Computed values

- clean (100) facet of TiC, ordered monolayer of the carboxylic acid C5H10O2 (R-COOH → RCOO* + ½ H2, R = butyl): rev-vdW-DF2 (remark: not checked against measurements; a small difference, which magnifies errors) ΔE_rxn per additional molecule for a coverage change from 3.57 to 4.29 nm⁻² (exothermic if negative) -1.1 eV, ΔE_rxn per additional molecule for a coverage change from 4.29 to 5.36 nm⁻² (exothermic if negative) -1.0 eV
- α-Al2O3(0001) hydroxylated to 15.3 bridge-bonded OH per nm², ordered monolayer of the aminosilane C16H34F3NSi (O-H* + R-SiMe2(NMe2) → O-SiMe2R* + HNMe2, R = 12,12,12-trifluorododecyl): r2SCAN+rVV10 on rev-vdW-DF2 geometries (remark: not checked against measurements; a small difference, which magnifies errors) ΔE_rxn per additional molecule for a coverage change from 2.04 to 2.56 nm⁻² (exothermic if negative) -1.2 eV, ΔE_rxn per additional molecule for a coverage change from 2.56 to 3.41 nm⁻² (exothermic if negative) 2.3 eV
- bare monoclinic ZrO2(001), ordered monolayer of the sulfonic acid C12H26O3S (R-SO3H → RSO3* + H*, R = dodecyl, H* on a surface anion): rev-vdW-DF2 (remark: not checked against measurements; the surface may rebuild to a lower form; a small difference, which magnifies errors; at one density or more, includes a rearrangement of the surface) ΔE_rxn per additional molecule for a coverage change from 2.48 to 3.73 nm⁻² (exothermic if negative) -3.7 eV
- uncoated rutile-phase TiO2(110), ordered monolayer of the phosphonic acid C11H25O3P (R-PO(OH)2 → RPO3H* + H*, R = undecyl, H* on a surface anion): optB88-vdW on rev-vdW-DF2 geometries (remark: not checked against measurements; sensitive to the slab's thickness; a small difference, which magnifies errors; at one density or more, not every molecule is bonded to the surface; at one density or more, protons moved, so the layer isn't quite the equation's product) ΔE_rxn per additional molecule for a coverage change from 3.49 to 5.23 nm⁻² (exothermic if negative) -2.3 eV
- bare MgO(100), ordered monolayer of the amine C6H7N (R-NH2 → RNH2*, R = phenyl): optB88-vdW on rev-vdW-DF2 geometries (remark: not checked against measurements; a small difference, which magnifies errors) ΔE_rxn per additional molecule for a coverage change from 3.25 to 3.79 nm⁻² (exothermic if negative) -0.9 eV
- clean (110) facet of NiAl, ordered monolayer of the amine C12H27N (R-NH2 → RNH2*, R = dodecyl): BEEF-vdW on rev-vdW-DF2 geometries (remark: not checked against measurements; a small difference, which magnifies errors) ΔE_rxn per additional molecule for a coverage change from 3.46 to 4.33 nm⁻² (exothermic if negative) -1.7 eV
- 4H-SiC(0001), with one OH on each top Si atom, ordered monolayer of the silanetriol C12H12O3Si (O-H* + R-Si(OH)3 → O-Si(OH)2R* + H2O, R = biphenyl-4-yl): optB88-vdW on rev-vdW-DF2 geometries (remark: not checked against measurements; on the hexagonally stacked one of this polytype's two terraces; the silanes aren't cross-linked; a small difference, which magnifies errors; at one density or more, a packing that reacted further is lower, so the layer may not last) ΔE_rxn per additional molecule for a coverage change from 4.07 to 4.88 nm⁻² (exothermic if negative) 4.5 eV
- clean Co(0001) single-crystal surface, ordered monolayer of the thiol C6H5F9S (R-SH → RS* + ½ H2, R = 1H,1H,2H,2H-perfluorohexyl): BEEF-vdW on rev-vdW-DF2 geometries (remark: not checked against measurements; a small difference, which magnifies errors) ΔE_rxn per additional molecule for a coverage change from 2.72 to 3.17 nm⁻² (exothermic if negative) -1.6 eV, ΔE_rxn per additional molecule for a coverage change from 3.17 to 3.81 nm⁻² (exothermic if negative) -2.5 eV
- bare tetragonal SrTiO3(001), SrO-ended, ordered monolayer of the phosphonic acid C6H7O3P (R-PO(OH)2 → RPO3H* + H*, R = phenyl, H* on a surface anion): BEEF-vdW on rev-vdW-DF2 geometries (remark: not checked against measurements; a small difference, which magnifies errors; at one density or more, protons moved, so the layer isn't quite the equation's product; at one density or more, includes a rearrangement of the surface) ΔE_rxn per additional molecule for a coverage change from 2.20 to 3.30 nm⁻² (exothermic if negative) -1.4 eV
- clean W(110) single-crystal surface, ordered monolayer of the carboxylic acid C12H24O3 (R-COOH → RCOO* + ½ H2, R = 11-hydroxyundecyl): r2SCAN+rVV10 on rev-vdW-DF2 geometries (remark: not checked against measurements; a small difference, which magnifies errors; at one density or more, a carboxylate has bent over, and binds through its carbon too) ΔE_rxn per additional molecule for a coverage change from 4.04 to 4.72 nm⁻² (exothermic if negative) -3.8 eV
- bare β-Ga2O3(010), ordered monolayer of the carboxylic acid C13H26O2 (R-COOH → RCOO* + H*, R = dodecyl, H* on a surface anion): BEEF-vdW on rev-vdW-DF2 geometries (remark: not checked against measurements; the uncoated surface has a lower, rebuilt form; a small difference, which magnifies errors) ΔE_rxn per additional molecule for a coverage change from 1.46 to 2.91 nm⁻² (exothermic if negative) -2.6 eV, ΔE_rxn per additional molecule for a coverage change from 2.91 to 4.37 nm⁻² (exothermic if negative) -2.5 eV
- clean Re(0001) single-crystal surface, ordered monolayer of the carboxylic acid C7H6O2 (R-COOH → RCOO* + ½ H2, R = phenyl): optB88-vdW on rev-vdW-DF2 geometries (remark: not checked against measurements; a small difference, which magnifies errors; at one density or more, a ring has leant over, and binds through its carbons) ΔE_rxn per additional molecule for a coverage change from 3.81 to 4.36 nm⁻² (exothermic if negative) -0.7 eV, ΔE_rxn per additional molecule for a coverage change from 4.36 to 5.08 nm⁻² (exothermic if negative) -3.6 eV
- clean tetragonal W2N(001) with the β-Mo2N structure, ordered monolayer of the amine C4H11N (R-NH2 → RNH2*, R = butyl): BEEF-vdW on rev-vdW-DF2 geometries (remark: not checked against measurements; the uncoated surface has a lower, rebuilt form; a small difference, which magnifies errors) ΔE_rxn per additional molecule for a coverage change from 3.64 to 5.46 nm⁻² (exothermic if negative) -0.9 eV
- bare CoSi2(111), ending in a Si-Co-Si trilayer, ordered monolayer of the amine C10H6F17N (R-NH2 → RNH2*, R = 1H,1H,2H,2H-perfluorodecyl): optB88-vdW on rev-vdW-DF2 geometries (remark: not checked against measurements; a small difference, which magnifies errors) ΔE_rxn per additional molecule for a coverage change from 2.34 to 2.73 nm⁻² (exothermic if negative) -1.8 eV, ΔE_rxn per additional molecule for a coverage change from 2.73 to 3.28 nm⁻² (exothermic if negative) -1.1 eV
- clean Al(111) single-crystal surface, ordered monolayer of the phosphonic acid C11H25O3P (R-PO(OH)2 → RPO3H* + ½ H2, R = undecyl): BEEF-vdW on rev-vdW-DF2 geometries (remark: not checked against measurements; a thicker slab binds a little more weakly; a small difference, which magnifies errors) ΔE_rxn per additional molecule for a coverage change from 3.63 to 4.15 nm⁻² (exothermic if negative) -2.5 eV, ΔE_rxn per additional molecule for a coverage change from 4.15 to 4.84 nm⁻² (exothermic if negative) -1.2 eV